When a single gas-phase pair of neutral Rb and Ru atoms (most stable electronic state found) is calculated with scalar-relativistic r2SCAN, the HOMO energy at 2.2 Å is -2.86 eV, the HOMO energy at 2.4 Å is -2.42 eV and the HOMO energy at 2.6 Å is -3.22 eV.